{"compound": "α-cristobalite SiO2(101) with 4.9 single silanols per nm²", "system": "reaction O-WF5* + Me2NNH2 → O-WF4(NHNMe2)* + HF (co-reactant's ligand exchange; following O-H* + WF6 → O-WF5* + HF; the grafted W is bonded to one O of the surface), 1.63 nm² cell", "method": "r²SCAN+rVV10", "remark": "charges from the smooth valence density", "Bader charge of the reacting O atom at the transition state [e]": -1.46, "Bader charge of the reacting W atom at the transition state [e]": 3.20, "Bader charge of the reacting F atom at the transition state [e]": -0.75, "Bader charge of the reacting N atom at the transition state [e]": -0.87}